Task: estimate the rev-vdW-DF2 result for atomic Rh adsorbed on Al/Rh-terminated RhAl(110).
Answer: smallest bond length between Rh of the adsorbate and Al of the surface 2.32 Å and shortest bond from adsorbate Rh to surface Rh 2.76 Å